Q: What does DFT-HSE06 give for Y on Al's site next to a vacancy of N in wurtzite AlN (P63mc) (charge +2, spin 1/2, about Cs symmetry, nucleus: N with 4 Al at 1.84 to 1.92 Å, 1.84 Å from the atom with the most spin, mean of 2 alike)?
A: The principal ¹⁴N hyperfine value (smallest in size) is 5.81 MHz, the principal ¹⁴N hyperfine value (middle in size) is 5.89 MHz, the principal ¹⁴N hyperfine value (largest in size) is 11.9 MHz and the core-polarization part of the isotropic ¹⁴N hyperfine coupling is -1.81 MHz.